Calculated properties

Crystal & Space group & Method & Result \\
\hline
Mg$_2$Au$_2$SbAs & Pm & DFT (r2SCAN) & avg. Bader charge (Mg) 1.65 e; avg. Bader charge (Au) -1.29 e; avg. Bader charge (Sb) -0.21 e; avg. Bader charge (As) -0.50 e \\
SrLa8Ir4 & C2/m & DFT (r2SCAN) & avg. Bader charge (Sr) 0.42 e; avg. Bader charge (La) 1.04 e; avg. Bader charge (Ir) -2.18 e \\
CuAsO$_2$ & P$\bar{1}$ & r2SCAN+rVV10 & avg. Bader charge (Cu) 0.64 e; avg. Bader charge (As) 1.75 e; avg. Bader charge (O) -1.19 e \\
Sn$_2$O(CO$_3$) & P2$_1$2$_1$2$_1$ & DFT (r2SCAN) & avg. Bader charge (Sn) 1.44 e; avg. Bader charge (C) 2.34 e; avg. Bader charge (O) -1.31 e \\
C$_6$H$_{10}$O$_3$ & P3$_2$ & r2SCAN+rVV10 & avg. Bader charge (C) 0.43 e; avg. Bader charge (H) 0.10 e; avg. Bader charge (O) -1.19 e \\
EuZrSi$_3$O$_9$ & P$\bar{6}$c2 & DFT (r2SCAN) & avg. Bader charge (Eu) 1.71 e; avg. Bader charge (Zr) 2.77 e; avg. Bader charge (Si) 3.33 e; avg. Bader charge (O) -1.61 e \\
YHf$_3$Pd$_{12}$ & P4/mmm & DFT (r2SCAN) & avg. Bader charge (Y) 1.72 e; avg. Bader charge (Hf) 1.84 e; avg. Bader charge (Pd) -0.60 e \\
KNaThF$_6$ & P$\bar{3}$ & DFT (r2SCAN) & avg. Bader charge (K) 0.90 e; avg. Bader charge (Na) 0.91 e; avg. Bader charge (Th) 3.03 e; avg. Bader charge (F) -0.81 e \\